Simulation summary

Formula & Space group & Functional & Result \\
\hline
monoclinic CoTlRbBr$_{4}$ & P2$_{1}$/m & HSE & calculated minimum direct energy gap 4.00 eV; calculated E$_{g}$^SOC 3.91 eV \\
triclinic MoBr$_{2}$Cl$_{3}$ & P$\bar{1}$ & r²SCAN+U+rVV10 & Mo local moment 0.87 Bohr magnetons \\
monoclinic Ti$_{2}$Si$_{2}$O$_{7}$ & C2/m & HSE & largest unsigned sphere-projected magnetic moment among titanium sites 0.73 Bohr magnetons \\
orthorhombic ordered Mg$_{0.5}$Zn$_{2.5}$Au & Immm & r²SCAN & Au 5d electron count per atom (filled states) 9.8; occupied Au 5d band center relative to the Fermi level -5.48 eV; Zn 3d electron count per atom (filled states) 10; occupied Zn 3d band center relative to the Fermi level -7.73 eV \\
RaRuTeO6 & P312 & r²SCAN shifted to the HSE06 gap & calculated absorption onset energy minus bandgap 0.04 eV; direct optical absorption onset E$_{onset}$ at 10 μm⁻¹ 2.27 eV; α$_{direct}$ at λ = 589 nm 0.00 per μm; ideal solar conversion efficiency of a 0.5 micron thick PV cell without phonon-assisted absorption 16.2 % \\
Zn3SiAs4 & Pmn21 & r²SCAN & mean Bader charge on zinc atoms 0.54 e; mean Bader charge on silicon atoms 1.30 e; mean Bader charge on arsenic atoms -0.73 e \\
monoclinic C$_{16}$H$_{19}$OP & P2$_{1}$ & r²SCAN+rVV10 & C 2p electron count per atom (filled states) 3.0; C 2p-band center vs. VBM (occupied states) -3.78 eV; H 1s electron count per atom (filled states) 0.7; H 1s-band center vs. VBM (occupied states) -4.82 eV; P 3p electron count per atom (filled states) 1.9; P 3p-band center vs. VBM (occupied states) -4.39 eV \\
hexagonal SnSc$_{4}$C$_{2}$S & P$\bar{6}$m2 & r²SCAN & heat of formation -1.2 eV/atom \\